Calculated properties

Au4Cu3In (C2/m), neutral Cu-on-Au antisite, 32-atom cell by BEEF-vdW → density of electronic states g(E) within roughly 0.4 eV on either side of the Fermi level 0.301 states/eV per atom
Sr₂AuIn₆ intermetallic (#164), Sn_In center, on 1 of 36 sublattice sites by PBEsol → density of electronic states g(E) within roughly 0.4 eV on either side of the Fermi level 0.497 states/eV per atom
barium palladium phosphide (BaPdP) (#187), neutral Ba_Pd center, simulation box of 24 atoms by HSEsol (remark: doubtful) → density of electronic states g(E) within roughly 0.4 eV on either side of the Fermi level 0.285 states/eV per atom
calcium copper aluminum germanide (Ca₂Cu₄AlGe₃) (#115) by PBEsol → density of electronic states g(E) within roughly 0.4 eV on either side of the Fermi level 0.385 states/eV per atom
tantalum niobium indium sulfide (Ta₂NbIn₂S₆) (#5), Cl_S center, on 1 of 18 sublattice sites by r2SCAN → density of electronic states g(E) within roughly 0.4 eV on either side of the Fermi level 0.203 states/eV per atom
Pt3Sn4 (R-3m), Pb substituting for Sn (7-fold site), 25% Pb by r2SCAN → density of electronic states g(E) within roughly 0.4 eV on either side of the Fermi level 0.331 states/eV per atom
Sc₃Rh₂In₄ intermetallic (#174), Cd_In center (12-fold site), on 1 of 12 sublattice sites by HSE06 → density of electronic states g(E) within roughly 0.4 eV on either side of the Fermi level 0.379 states/eV per atom
Sr₂MgAg intermetallic (#225), Cd_Mg center, on 1 of 8 sublattice sites by HSE06 → density of electronic states g(E) within roughly 0.4 eV on either side of the Fermi level 0.718 states/eV per atom